NaTlS3 [No. 8] was studied in r2SCAN+rVV10, where its splitting of the top two valence bands equals 0.89 eV. Within DFT (r2SCAN), ScMgNi [No. 107] is found to have an interband ε_2 at 0.5 eV of 46, an interband ε_2 at 0.75 eV of 31, an interband ε_2 at 1 eV of 34, an interband ε_2 at 1.25 eV of 20, an interband ε_2 at 1.5 eV of 10 and an interband ε_2 at 2 eV of 11. Within DFT (r2SCAN), Lu3Cu4Ge4 [No. 71] is found to have an elastic modulus c11 of 215 GPa, an elastic modulus c12 of 75.6 GPa, an elastic modulus c13 of 56.1 GPa, an elastic modulus c22 of 194 GPa, an elastic modulus c23 of 62.5 GPa and an elastic modulus c33 of 223 GPa. Within DFT (r2SCAN), WAlP [No. 107] is found to have a D(E_F) with spin-orbit interaction of 0.09 per eV per atom and an atomisation energy per atom including spin-orbit effects of 5.16 eV/atom.